m-ZrO2(101) surface (P21/c phase), Δμ(H2O) of -1.0 eV w.r.t. an isolated water molecule at 0 K, minimum-energy termination located / r2SCAN+rVV10 (remark: not checked against measurements) / water areal density: 4.8 H2O per nm²